Li2ScAlO4 (space group I-42m); PBEsol; static dielectric constant 7.2
Mg2Hf2GeO8 (space group C2); r2SCAN+D3(BJ)-ATM; static dielectric constant 14.3
Ba4Hf3O10 (space group #139), under 4 GPa; PBEsol; static dielectric constant 34.3
HfZr2SiO8 (space group I-42m); PBEsol; static dielectric constant 21.4
Ba2SrS3 (space group #164); PBEsol; static dielectric constant 13.6
Y2ScInN4 (space group Cmmm), at 8 GPa; PBEsol (remark: doubtful); static dielectric constant 66.0
Sr2YAgSe4 (space group P2/m), at 2 GPa; r2SCAN; static dielectric constant 15.5
Bi4O7 (space group P-1); PBEsol (remark: doubtful); static dielectric constant 38.2
TeAsI (space group #186); LDA (remark: doubtful); static dielectric constant 39.4
CaIn2PbI5Br (space group #1); r2SCAN; static dielectric constant 16.2
SrScInO4 (space group #36); PBEsol; static dielectric constant 20.6
Mg2Ge2AsP3 (space group #5); PBEsol (remark: doubtful); static dielectric constant 12.7
delafossite YCuO2 (space group #166), +1% strain applied along the [11-20] axis; r2SCAN+D3(BJ); static dielectric constant 10.3
RbKS5 (space group #8); r2SCAN; static dielectric constant 5.5
Cs2LiTlCl6 (space group Fm-3m), +1.5% biaxial strain in the (001) plane, other dimensions held; PBEsol; static dielectric constant 19.4
Mg3ZnSe2Te2 (space group C2); PBEsol; static dielectric constant 8.5
Ca2AgO6I (space group #146), +4.5% [1-100] uniaxial strain, lateral dimensions fixed; PBEsol; static dielectric constant 10.0
Al2Se5 (space group #87), -2% strain applied along the [100] axis; r2SCAN; static dielectric constant 22.1
RbScO2 (space group #122), under 3 GPa; PBEsol; static dielectric constant 8.3
Sr2PdO4 (space group #65); PBEsol (remark: doubtful); static dielectric constant 11.8
YLiO2 (space group #166); PBEsol; static dielectric constant 23.0
Li2CaOSe (space group #123); PBEsol; static dielectric constant 34.8
GaSiO3 (space group P-31m), +2.25% shear strain between [0001] and [11-20]; r2SCAN+D4; static dielectric constant 7.7
2H-silver aluminate; PBEsol+D3(BJ); static dielectric constant 10.8
BaSr5Se3Te3 (space group Cm); r2SCAN; static dielectric constant 11.0
Na2HgSiS3Se (space group #8); r2SCAN; static dielectric constant 10.9
Li3TeH (space group #221); r2SCAN; static dielectric constant 18.1
LiIBr2 (space group C2/m); PBEsol (remark: doubtful); static dielectric constant 12.4
Mg2CdZnS4 (space group P-4m2); PBEsol; static dielectric constant 8.0
MgCN2 (magnesium cyanamide) (space group #166), under +2.25% shear between [11-20] and [1-100]; r2SCAN; static dielectric constant 8.1
Zn2Ga3AlO8 (space group R-3m), +3% biaxial strain in the (0001) plane; PBEsol; static dielectric constant 12.0
Ca2Zr3O8 (space group #12); r2SCAN; static dielectric constant 16.3